Computed values

Formula & Case & Functional & Remark & Result \\
\hline
Ca,Ta:HfO$_{2}$, orthorhombic Pbcn, 3.12% Ca + 6.25% Ta on cation sites & fully relaxed Hf$_{29}$Ta$_{2}$CaO$_{64}$ supercell, one special quasi-random structure & DFT-r2SCAN & not checked against measurements & computed VBM–CBM gap (counting any defect levels) 4.72 eV \\
a parallel bilayer of CdCl2 on GaSe in AbbA CaB stacking & sites lettered from the bottom, anions in capitals, strained to a common lattice & HSE06 on r²SCAN+rVV10 geometries & not checked against measurements & computed VBM–CBM gap 2.65 eV \\
polar Pca2₁ phase of HfO$_{2}$ with 6.25 cat.% Y and compensating vacancies on 1.56% of O sites & in-plane cell vectors of the polar phase's (111) plane scaled by -3% biaxial strain, own orientation of lowest energy, one special quasi-random Hf$_{30}$Y$_{2}$O$_{63}$ cell & DFT-r2SCAN & not checked against measurements & computed VBM–CBM gap (counting any defect levels) 4.58 eV \\
anatase TiO$_{2}$ supercell of 16 formula units with 3 V and 1 Li substituting for Ti & energetically preferred among sampled configurations, mechanically free, P1 structure & r²SCAN+rVV10 & not checked against measurements & computed VBM–CBM gap 2.22 eV \\
Ruddlesden-Popper Sr4Ti3O10 with 1 Ca for Sr in 2 formula units & stress-free, space group P1 & DD-PBE0 on r²SCAN+rVV10 geometries & not checked against measurements & computed VBM–CBM gap 3.49 eV \\
polar orthorhombic (Pca21) HfO$_{2}$ with Ba on 3.12% of the cation sites and Nb on 6.25% of the cation sites & fully relaxed Hf$_{29}$Nb$_{2}$BaO$_{64}$ supercell, one special quasi-random structure & HSE06 on r²SCAN+rVV10 geometries & not checked against measurements & computed VBM–CBM gap (counting any defect levels) 4.26 eV \\
polar Pca2₁ phase of HfO$_{2}$ with 6.25 cat.% Sc and compensating vacancies on 1.56% of O sites & in-plane cell vectors of the polar phase's (001) plane scaled by +1% biaxial strain, own orientation of lowest energy, one special quasi-random Hf$_{30}$Sc$_{2}$O$_{63}$ cell & DFT (LDA) & not checked against measurements & computed VBM–CBM gap (counting any defect levels) 3.49 eV \\
antimony-doped GaN, hexagonal BN-like polymorph with planarity enforced, 16.7% cation-site doping & fully relaxed Ga$_{40}$Sb$_{8}$N$_{48}$ supercell, one special quasi-random structure & HSE06 on r²SCAN+rVV10 geometries & this method missed its lab check & computed VBM–CBM gap (counting any defect levels) 1.13 eV \\
perovskite-type SrZrO$_{3}$ incorporating 1 Al on the Zr sublattice and 1 H in the interstices per 8 formula units & energetically preferred among sampled configurations, mechanically free, P1 structure & DD-PBE0 on r²SCAN+rVV10 geometries & not checked against measurements & computed VBM–CBM gap 5.71 eV \\
Y,Ta:Hf$_{0.5}$Zr$_{0.5}$O$_{2}$, orthorhombic Pbcn, 6.25% Y + 6.25% Ta on cation sites & in-plane cell vectors of the polar phase's (001) plane scaled by -2% biaxial strain, own orientation of lowest energy, one special quasi-random Hf$_{14}$Zr$_{14}$Y$_{2}$Ta$_{2}$O$_{64}$ cell & HSE06 on r²SCAN+rVV10 geometries & not checked against measurements & computed VBM–CBM gap (counting any defect levels) 5.85 eV \\
antipolar orthorhombic HfO$_{2}$ (space group Pbca) in which lanthanum substitutes for 3.12% of the cations and hydrogen for 1.56% of the anions & fully relaxed Hf$_{31}$LaO$_{63}$H supercell, one special quasi-random structure & HSE06 on r²SCAN+rVV10 geometries & not checked against measurements & computed VBM–CBM gap (counting any defect levels) 5.82 eV \\
monoclinic P21/c HfO$_{2}$ co-doped with Ca (6.25%) and W (6.25%) on the cation sublattice & fully relaxed Hf$_{28}$Ca$_{2}$W$_{2}$O$_{64}$ supercell, one special quasi-random structure & DFT (LDA) & not checked against measurements & computed VBM–CBM gap (counting any defect levels) 2.44 eV \\
Gd,Si-codoped polar orthorhombic (Pca2_1) HfO$_{2}$ with Gd on 12.5% and Si on 6.25% of the cation sites and compensating vacancies on 3.12% of the O sites & σ = 0, Hf$_{26}$Gd$_{4}$Si$_{2}$O$_{62}$ SQS (one configuration), homogeneous P reversal through Pbcm, O anions traversing the metal planes & HSE06 on r²SCAN+rVV10 geometries & the polar phase is strongly distorted; 4f levels left out & computed VBM–CBM gap (at the transition state) 5.15 eV \\
polar orthorhombic (Pca21) ZrO2 with Y on 6.25% of the cation sites and V on 6.25% of the cation sites & stress-free, one quasi-random Zr28Y2V2O64 cell, uniform polarization reversal with oxygen crossing the cation planes, through Pbcm & HSE06 on r²SCAN+rVV10 geometries & - & computed VBM–CBM gap (at the transition state) 3.27 eV \\
a (001) superlattice of perovskite CaTiO3 and CaZrO3 & 1 and 1 cation planes in turn, stress-free, space group P21 & DFT-PBEsol & not checked against measurements & computed VBM–CBM gap 2.72 eV \\
boron- and lanthanum-codoped wurtzite AlN, with 4.17% and 4.17% of cation sites occupied, respectively & no applied stress, one quasirandom Al$_{44}$B$_{2}$La$_{2}$N$_{48}$ supercell, single-domain homogeneous reversal by way of the h-BN-type structure & HSE06 on r²SCAN+rVV10 geometries & - & computed VBM–CBM gap (at the transition state) 3.70 eV \\